Simulation summary

reaction RuCp2* + H* → Ru(Cp)* + CpH* on Ru(0001) precovered with 10.1 H per nm², 1.59 nm² cell by r2SCAN+rVV10//rev-vdW-DF2 (remark: the same calculation in rev-vdW-DF2 missed its lab check on clean surfaces' barriers; the search may have missed a lower arrangement of the layer; the path may rise further; only an estimate, as no saddle converged) -> activation energy relative to the separately adsorbed reactants 1.95 eV
reaction Mo(CH2CHCH2)Cp(CO)2* + O* → MoCp(CO)2* + CH2CH(CH2)O* on Mo(110) by RPBE//rev-vdW-DF2 (remark: only an estimate, as no saddle converged) -> activation energy relative to the separately adsorbed reactants 1.36 eV
step in which adsorbed CH3NC(CH3)NCH2 and adsorbed O react to give adsorbed CH3NC(CH3)NCH and adsorbed OH on Ir(111) by rev-vdW-DF2 (remark: this method missed its lab check) -> activation energy relative to the separately adsorbed reactants 1.38 eV
step in which adsorbed CHCHCHC and adsorbed O react to give adsorbed CCHCHC and adsorbed OH on Rh(211) by rev-vdW-DF2 (remark: this method missed its lab check) -> activation energy relative to the separately adsorbed reactants 1.12 eV